DFT results

double perovskite Ba2MgWO6 [Fm-3m] by evGW0 from PBE → minimum vertical QP gap in eigenvalue-only self-consistent GW with fixed W (evGW0) 4.99 eV
ZnTlAs [P63/mmc, no. 194] by r2SCAN+rVV10 → cell volume per atom 24.6 Å³/atom
GdPtP [P-6m2, no. 187] by DFT (r2SCAN) → density 10.92 g cm⁻³, energy above the convex hull of competing phases -86 meV per atom, atomization energy per atom 5.85 eV per atom, D(EF) 0.28 per eV per atom
LaPaO4 [P4/mmm, no. 123] by hybrid DFT (HSE06) → calculated min. direct gap 4.08 eV
Rb2LiGaF6 [Fm-3m, no. 225] by hybrid DFT (HSE06) → calculated energy band gap 8.85 eV
Yb2NiPb [Amm2, no. 38] by DFT (PBE) → calculated energy band gap 0.00 eV
V2SiO5 [Fddd] by r2SCAN+U → density 3.88 g cm⁻³, energy above the convex hull of competing phases -12 meV per atom
SrAgF4 [I4/mcm] by DFT (r2SCAN) → net magnetization 0.00 Bohr magnetons per atom
NiTcO3 [R3c], transition: Néel by PBE force theorem → Curie–Weiss temperature from the magnetic force theorem -778 K, magnon bandwidth from the magnetic force theorem 230 meV, magnon velocity from the magnetic force theorem 67.9 km s⁻¹
Mg2Ir5Pt5Zn8 [P4/mmm, no. 123] by DFT (r2SCAN) → cell volume per atom 14.0 Å³/atom
C2NS5Cl [P1, no. 1] by hybrid DFT (HSE06) → calculated min. direct gap 1.78 eV
BeH2 [I-42d, no. 122] by hybrid DFT (HSE06) → calculated energy band gap 5.86 eV